## HfO2 (space group Pca21), La on Hf's site, charge +2, spin 3/2, about C1 symmetry, nucleus: O with 2 Hf at 2.01 to 2.12 Å, 1 O at 2.29 Å and 1 La at 2.48 Å, 2.29 Å from the atom with the most spin
hybrid DFT (HSE06) results
remark: a lower, rearranged state exists; the ground state is unsure; the defect's images may have set the spin's place; the electron may be partly the host's own
oxygen-17 hyperfine interaction tensor eigenvalue closest to zero: 3.68 MHz
¹⁷O A-tensor eigenvalue of intermediate magnitude: 4.35 MHz
principal component of A(¹⁷O) with the largest absolute value: -53.7 MHz
core-polarisation term of the isotropic ¹⁷O HFCC: 16.6 MHz

## clean Si(100)-p(2×2) buckled-dimer surface after addition of 13.5 Br atoms per nm², recoil ejection of Br from the surface, outermost Br atom with 1 Br-Si bond to the surface, recoil along the outward surface normal, 1.18 nm² cell, 0 K
PBEsol on r²SCAN geometries results
remark: the same calculation in r2SCAN missed its lab check on differences between elements' cohesive energies
E_removal (neutral Br to infinite separation, unrelaxed): 3.83 eV

## beta-Si3N4, Mg-Hf pair (Mg_Si–Hf_Si), charge -1, spin 1/2, about Cs symmetry, nucleus: N with 1 Si at 1.69 Å, 1 Hf at 1.98 Å and 1 Mg at 2.01 Å, with the most spin
PBEsol on HSE06 geometries results
¹⁴N Fermi contact hyperfine constant: 11.6 MHz
¹⁴N anisotropic hyperfine constant b (A∥ = a + 2b): 26.6 MHz
e²Qq/h (¹⁴N): 4.39 MHz
Voronoi spin population of the atom: 0.568 electrons

## defect complex of N_O and H near the interface of amorphous Al2O3 on amorphous InGaZnO4, in the amorphous InGaZnO4, 0.2 Å away from interface 1
TASK results
remark: one site in one model; a metastable level in HSE06; the passivant doesn't stay bonded at the defect; includes a wider rearrangement of the stack; its depth differs with its charge; the same calculation in HSE06 missed its lab check
(+5/+4) charge transition level above the a-InGaZnO4 VBM: 1.42 eV